{"formula": "amorphous HfO2 on monolayer WS2", "case": "O atom (bonded to 4 Hf at 2.11 to 2.34 Å; 2.4 Å from the defect's centre; 4.7 Å into the amorphous HfO2 from the interface) at an O vacancy (charge +2; 5.2 Å into the amorphous HfO2 from the interface) in a stack", "xc": "HSE06 ΔSCF on HSE06+D3(BJ) geometries", "remark": "atoms' shifts narrowly missed their lab check; one small model of the interface; includes a wider rearrangement of the stack", "core-level O 1s binding-energy shift (relative to the mean line inside the amorphous HfO2 without the defect) [eV]": 1.29}
{"formula": "a-InZnO (In:Zn = 1:2)", "case": "O atom (of a hydroxyl; neighbours Zn at 2.05 Å (which has 5 O), In at 2.17 Å (6 O), Zn at 2.38 Å (5 O); H at 0.966 Å; 0.97 Å from the defect) at interstitial H (charge -1; as a hydroxyl; nearest metals Zn at 2.5 Å, In at 2.8 Å, Zn at 2.9 Å, Zn at 3.1 Å and In at 3.1 Å)", "xc": "LAK ΔSCF on r²SCAN geometries", "remark": "a learned potential made the glass; it may ionize in a larger cell; metals trap two of the electrons, and in HSE06 such forms are almost never as stable as charge +1; without the cell's charged background, about 0.2 eV higher per unit of positive charge", "core-level O 1s binding-energy shift (relative to its element's mean in the defect-free film) [eV]": 1.36}